First-principles data

r²SCAN+rVV10 gives a LaZn(100) (Pm-3m)/In2Se3(10-10) (P6_1) stack (remark: this method failed a lab check: work of separation) a work of separation of 2.39 J m⁻². r²SCAN+rVV10 with HSE06 band edges predicts that a MoxW1−xS2 (x = 0.5)/WSi2N4 heterobilayer has a CBO (top layer − the bottom layer) of -1.051 eV. r²SCAN+rVV10 predicts that a SrMg(100) (Pm-3m)/Cu3Sn(001) (Pmmn) stack has a work of separation of 2.10 J m⁻², a shortest nearest-neighbour distance across the interface of 2.56 Å and a contact potential of -1.21 eV. r²SCAN with HSE06 band edges gives TiCu on top of diamond(111) (remark: this method failed its lab check) a φ_Bn of 3.89 eV and a φ_Bp of 1.41 eV. HSE06 + spin-orbit coupling predicts that the junction between InxGa1−xAs (x = 0.375) and GaAs1−xSbx (x = 0.5625) grown on InP(001) has a CBO (second layer − the first layer) of 0.476 eV, a VBO (first layer − the second layer) of -0.385 eV, a calculated band gap of the first layer of 0.602 eV and a calculated band gap of the second layer of 0.693 eV. r²SCAN+rVV10 predicts that an YSi(010) (Cmcm)/Ba2Bi2O5(10-1) (P2_1/c) stack has a shortest nearest-neighbour distance across the interface of 2.07 Å and a dipole potential step across the interface of 0.76 eV. r²SCAN+rVV10 with HSE06 band edges gives a film of Sc2Se3(001) (Fddd) on InOF(100) (Fddd) a VBO (film − the substrate) of 3.25 eV and a CBO (film − the substrate) of 1.36 eV. r²SCAN with HSE06 band edges gives Ni3Si on top of Si(001), with B segregation (remark: this method failed its lab check) a φ_Bn of 0.57 eV and a φ_Bp of 0.55 eV. r²SCAN+rVV10 with HSE06 band edges predicts that a film of MgO(100) (Fm-3m) on NdPO4(011) (P2_1/c) (remark: 4f levels left out) has a VBO (film − the substrate) of 1.29 eV and a CBO (film − the substrate) of 0.47 eV. r²SCAN predicts that HfRh on GaP(001) has an interface energy of 0.37 J m⁻². r²SCAN with HSE06 band edges gives VP on top of 4H-SiC(000-1) (remark: this method failed its lab check) a φ_Bn of 0.98 eV and a φ_Bp of 2.16 eV. r²SCAN+rVV10 predicts that a Mg2Sn(111) (Fm-3m)/SnWO4(010) (Pnna) stack has a work of separation of 1.36 J m⁻², a shortest nearest-neighbour distance across the interface of 1.93 Å and a dipole potential step across the interface of -0.44 eV. r²SCAN predicts that YNi on top of Si(110) has an interface energy of -1.57 J m⁻². r²SCAN+rVV10 with HSE06 band edges gives V(110) (Im-3m) on a GeO2(10-11) (P3_121) substrate (remark: this method failed a lab check: a barrier's change between two metals on one substrate) a φ_Bn of 0.20 eV and a φ_Bp of 5.23 eV. r²SCAN with HSE06 band edges gives Ru2Si on top of Si(001), with Mo segregation (remark: this method failed its lab check) a φ_Bn of 0.73 eV and a φ_Bp of 0.39 eV. r²SCAN+rVV10 with HSE06 band edges gives a film of AlInP2(100) (P-4m2) [zincblende (110)] on BN(110) (F-43m) a VBO (film − the substrate) of 1.76 eV and a CBO (film − the substrate) of -1.84 eV.